First-principles data

## ceria in Fm-3m, fluorite, sheared on the (001) plane in the [110] direction, all other stresses relaxed to zero
r²SCAN results
separation of the cerium–oxygen neighbours most extended by the load when sheared to 17.5% strain: 2.562 Å
separation of the cerium–oxygen neighbours most extended by the load when sheared to 21% strain: 2.612 Å